Calculated properties

Q: What does DFT (LDA) give for B₇P₂As₃Sb₂ in No. 160 (+3.6% biaxial strain in the (11-20) plane) (remark: doubtful: the gap is so narrow that the bands may be crossed or inverted)?
A: The theoretical lowest direct band-gap energy E_dir is 0.924 eV.

Task: estimate the DFT-HSE06 result for InZr₂C in No. 160.
Answer: lowest zone-center optical phonon frequency (negative if imaginary) 82.66 cm⁻¹

Q: What does DFT-PBEsol give for Al₂Co₃W in No. 123 (-1.5% biaxial strain in the (001) plane)?
A: The volume per atom is 11.5 Å3/atom.

Q: What does DFT-PBEsol give for Ca2MgPAs in Cmc21 (+2.4% biaxial strain in the (010) plane)?
A: The E_strained − E_unstrained is 8.148 meV atom⁻¹ and the avg. in-plane stress (+ = tension) is 2.216 GPa.

Task: estimate the MACE-MPA-0 (machine-learned potential) result for RhBaO₂ in No. 63 (remark: without LO-TO splitting).
Answer: highest-frequency Γ mode without LO–TO splitting 501 cm⁻¹

Q: What does DFT (LDA) give for cubic perovskite yttrium orthoaluminate in No. 221?
A: The E_f is -3.61 eV atom⁻¹.
Experiment gives YAlO3 (perovskite, Pnma) a formation enthalpy of -1813.4 kJ/mol (298 K).

Q: What does r2SCAN+D3(BJ) give for δ-GaSe in P63mc (-1% uniaxial strain along [1-100])?
A: The average lateral strain is 0.230 %.

Q: What does DFT-r2SCAN give for Al₂Li₂Te₃Se in No. 5?
A: The me* is 0.37 m0.

Task: estimate the WC result for CuIn4P4Se in R3m (remark: doubtful: it includes the strain energy of another functional's geometry).
Answer: E_f -0.13 eV atom⁻¹

Task: estimate the DFT (LDA) result for cubic CaSiO3 perovskite in Pm-3m (+2% uniaxial strain along [001]).
Answer: static dielectric constant ε0 22.3
When unstrained CaSiO3 (wollastonite, P-1) is measured, the static permittivity is 6.6 (ceramic, at 1 MHz).

Q: What does HISS give for GaBa in No. 166 (+3% uniaxial strain along [11-20])?
A: The volume per atom is 40.5 Å3/atom.

Task: estimate the DFT-r2SCAN result for zinc-blende SiGe in F-43m (+3.6% uniaxial strain along [001]).
Answer: volume per atom 21.7 Å3/atom

Q: What does MACE-MPA-0 (machine-learned potential) give for Pd2AgSn in P4/mmm?
A: The lowest zone-center optical phonon frequency (negative if imaginary) is 88.36 cm⁻¹.

Q: What does r2SCAN+D4 give for GaZn₂PN₄ in No. 82?
A: The me* is 0.30 m0.

Task: estimate the DFT-HSE06 result for V₃WS₆Te₂ in No. 156.
Answer: theoretical E_gap 0.00 eV

Q: What does DFT-r2SCAN give for W₅Ta₂ in No. 166?
A: The volume per atom is 16.4 Å3/atom.